{"formula": "trigonal Ra2ZnF6", "sg": "P-3m1", "xc": "r2SCAN", "density [g cm⁻³]": 7.514, "mean nearest-neighbour distance [Å]": 2.219, "unit-cell parameter a [Å]": 5.882, "c lattice constant [Å]": 4.657, "average of the 12 shortest interatomic distances from the Ra site [Å]": 2.905}
{"formula": "tetragonal CoTiNi2N", "sg": "P4/mmm", "xc": "PBEsol", "remark": "doubtful", "density [g cm⁻³]": 7.481, "mean nearest-neighbour distance [Å]": 2.027, "unit-cell parameter a [Å]": 3.771, "c lattice constant [Å]": 3.718, "average of the 12 shortest interatomic distances from the Ti site [Å]": 2.654}
{"formula": "SrCa2Sb2", "sg": "P-3m1", "xc": "r2SCAN", "density [g cm⁻³]": 3.724, "mean nearest-neighbour distance [Å]": 3.194, "unit-cell parameter a [Å]": 5.141, "c lattice constant [Å]": 8.012, "average of the 7 shortest interatomic distances from the Sb site [Å]": 3.312}
{"formula": "rhombohedral ScInCO", "sg": "R-3m", "xc": "r2SCAN", "density [g cm⁻³]": 5.598, "mean nearest-neighbour distance [Å]": 2.219, "unit-cell parameter a [Å]": 3.426, "c lattice constant [Å]": 32.87, "average of the 4 shortest interatomic distances from the In site [Å]": 2.205}
{"formula": "KTlInNbTe4", "sg": "I222", "xc": "r2SCAN", "density [g cm⁻³]": 5.404, "mean nearest-neighbour distance [Å]": 2.928, "unit-cell parameter a [Å]": 8.188, "unit-cell parameter b [Å]": 8.371, "c lattice constant [Å]": 8.621, "average of the 14 shortest interatomic distances from the K site [Å]": 3.959}
{"formula": "Mg2ScWSO5", "sg": "P1", "xc": "r2SCAN", "density [g cm⁻³]": 5.246, "mean nearest-neighbour distance [Å]": 2.028, "unit-cell parameter a [Å]": 5.255, "unit-cell parameter b [Å]": 5.418, "c lattice constant [Å]": 5.566, "average distance between O and its 4 nearest neighbours [Å]": 2.145}
{"formula": "trigonal Pb4Bi", "sg": "P-3m1", "xc": "r2SCAN", "density [g cm⁻³]": 11.00, "mean nearest-neighbour distance [Å]": 3.502, "unit-cell parameter a [Å]": 3.502, "c lattice constant [Å]": 14.75, "average of the 12 shortest interatomic distances from the Pb site [Å]": 3.540}
{"formula": "monoclinic AuSb", "sg": "P2_1/m", "xc": "PBEsol", "density [g cm⁻³]": 12.09, "mean nearest-neighbour distance [Å]": 2.805, "unit-cell parameter a [Å]": 4.192, "unit-cell parameter b [Å]": 3.881, "c lattice constant [Å]": 5.603, "β (conventional cell) [degrees]": 106.2}